BaHg (Pm-3m): theory against experiment

### Lattice constant a
| source | value | notes |
|---|---|---|
| measured | 4.133 Å | CsCl type |
| measured | 4.125 Å | CsCl type |
| GGA-PBE | 4.211 Å | calculated |
| r²SCAN | 4.157 Å | calculated |
| GGA-PBEsol | 4.084 Å | calculated |

### Band gap
| source | value | notes |
|---|---|---|
| measured | 0 eV | CsCl type, a metal, no gap |
| rSCAN | 0.00 eV | calculated |
| PW91 | 0.00 eV | calculated |
| r²SCAN | 0.00 eV | calculated |
| GGA-PBE | 0.00 eV | calculated |
| MS2 | 0.00 eV | calculated |
| PBE+D3 | 0.00 eV | calculated |
| GGA-PBEsol | 0.00 eV | calculated |
| optB86b-vdW | 0.00 eV | calculated |
| r2SCAN+rVV10 | 0.00 eV | calculated |
| LDA | 0.00 eV | calculated |
| PBE+D4 | 0.00 eV | calculated |

### Superconducting temperature
| source | value | notes |
|---|---|---|
| measured | 2.32 K | CsCl type |
| isotropic Eliashberg theory in r2SCAN | 0.4 K | calculated |
| isotropic Eliashberg theory in PBEsol | 0.3 K | calculated |
| anisotropic Eliashberg theory in r2SCAN | 0.4 K | calculated |
| anisotropic Eliashberg theory in PBEsol | 0.3 K | calculated |